First-principles data

| Formula | Space group | System | Theory | Remark | Lowest optical phonon at the zone centre (negative if imaginary) [cm⁻¹] |
|---|---|---|---|---|---|
| Sc2Ga3Al3N8 | Pm | - | PET-OMAD-S (machine-learned potential) | - | 96.33 |
| Al2COZr6 | C2/m, No. 12 | - | SevenNet-0 (machine-learned potential) | - | 80.82 |
| Pb3Si | P3m1, No. 156 | - | PET-OMat-S (machine-learned potential) | doubtful: it relaxed to a cell whose proportions differ from the given one's by over 8% | 13.77 |
| BIn3N4 | P3m1, No. 156 | - | PBEsol | - | -281.8 |
| O2PbSTi | P4/mmm, No. 123 | at 5 GPa | PET-OMat-S (machine-learned potential) | - | -286.7 |
| Ge7Si | P3m1, No. 156 | - | GFN1-xTB (tight binding) | - | 42.95 |
| MoNb | Cmmm, No. 65 | - | PBE | - | 190.2 |
| GeSi7 | Cmm2, No. 35 | at 4.5 GPa | GFN1-xTB (tight binding) | - | 79.10 |
| wurtzite GaSb | P63mc | +2.4% uniaxial strain along [11-20] | r2SCAN | - | 39.67 |
| BN | Fmm2, No. 42 | +1.2% biaxial strain in the (010) plane | LDA | - | 737.4 |
| Li2BiAsCl12 | P-1 | - | PBE | - | -42.55 |
| HfMo2O8Zr | P2/m, No. 10 | - | CHGNet 0.3.0+D3(BJ) (machine-learned potential) | - | -163.3 |
| AgBiCs2F6 | Fm-3m, No. 225 | - | LDA | doubtful | -49.61 |
| Li2NbS6Sb | R3, No. 146 | - | SevenNet-l3i5 (machine-learned potential) | - | 70.04 |
| AlSb | P4/mmm, No. 123 | - | MACE-MPA-0 (machine-learned potential) | - | 66.92 |
| AlO4P | I-4, No. 82 | - | PBE | - | 123.5 |
| anatase-type O2Zr | - | on the lattice of SnO2 | PBEsol | - | 124.0 |
| Si | C2/m, No. 12 | +1.2% uniaxial strain along [100] | PBEsol | - | 67.46 |
| HfO6Pb2Ti | P4/mmm, No. 123 | - | PBE | - | -221.2 |
| AgAsClIn | P3m1, No. 156 | +1% biaxial strain in the (0001) plane | PET-MAD-S 1.6 (machine-learned potential) | - | 24.43 |
| HfSi3C4 | P3m1 | - | MACE-MPA-0 (machine-learned potential) | - | 66.62 |
| HfIn2O6Zn | R-3, No. 148 | - | SevenNet-l3i5 (machine-learned potential) | - | 94.22 |
| C2TaZr | P4/mmm, No. 123 | +6.75% shear strain between [001] and [110] | PET-OMAD-S (machine-learned potential) | - | 174.6 |
| Co2CrCuO4 | C2/m, No. 12 | - | PET-OMat-S (machine-learned potential) | - | 94.57 |